Computed values

crystal  case  theory  remark  calculated band gap E_g (counting any defect levels) [eV]
Hf0.5Zr0.5O2:Sr (Pca2₁, 3.12% cation-site substitution, 1.56% of O sites vacant for charge balance)  (001) film at -3% biaxial strain, one quasi-random Zr16Hf15SrO63 cell  r2SCAN+rVV10  not checked against measurements  4.21
t-phase (P42/nmc) Hf0.75Zr0.25O2 with an uncompensated O-vacancy concentration of 4.69% of O sites  stress-free, one quasi-random Hf24Zr8O61 cell  HSE06 on r2SCAN+rVV10 geometries  not checked against measurements  1.63